Simulation summary

With HSE06, we obtain for Se on Si's site next to Sn on Si's site in diamond cubic Si (space group Fd-3m) (in its lowest form at each charge) a lowest principal value of the elastic dipole (positive if it expands the crystal) (charge 0) of 5.8 eV, a middle principal value of the elastic dipole (positive if it expands the crystal) (charge 0) of 10.6 eV and a highest principal value of the elastic dipole (positive if it expands the crystal) (charge 0) of 10.6 eV.
With r2SCAN, we obtain for the Be-Sn pair (BeGa–SnGa) in β-gallia (space group C2/m, monoclinic) (most favourable atomic arrangement for each defect charge) (remark: the supercell may bias an open shell's anisotropy; not checked against measurements) a lowest principal value of the elastic dipole (positive if it expands the crystal) (charge +1, Fermi level at the valence band top) of -1.8 eV, a middle principal value of the elastic dipole (positive if it expands the crystal) (charge +1, Fermi level at the valence band top) of -1.1 eV and a highest principal value of the elastic dipole (positive if it expands the crystal) (charge +1, Fermi level at the valence band top) of 0.5 eV.